Simulation summary

Crystal; Space group; Case; Method; Result
AlB3N4; Imm2, No. 44; P = 4 GPa; PBE+D3; mean electron mass 0.49 m_e
ZrSi6C4Ge3; R3m; -; AM05; energy of formation 0.1 eV/atom
HgZn3S2Se2; Amm2, No. 38; -; WC; mean electron mass 0.08 m_e
ordered Cd0.5Zn0.5F2; -; atomically thin sheet; rSCAN; ionization energy 9.1 eV
MgZnO2; Pm; -2% biaxial strain in the (010) plane; PET-OMat-S (machine-learned potential); volume 12 Å³/atom
wurtzite gallium nitride; -; biaxially strained by -1% in the (0001) plane; PET-MAD-S 1.6+D3(BJ) (machine-learned potential); "energy relative to the unstrained cell 3.179 meV/atom; mean in-plane stress, positive in tension -4.557 GPa"
MnCo2Ni; Pmma, No. 51; -; MEAM (force field); lowest optical phonon at the zone centre (negative if imaginary) 137.9 cm⁻¹
Ti3Ge3S2O2; C2, No. 5; -; DFT (PBE); "lattice constant a 9.752 Å; lattice constant b 6.462 Å; lattice constant c 5.607 Å; density 4.825 g/cm³; mean distance to the nearest neighbour 2.156 Å; β of the conventional cell 116.9 °"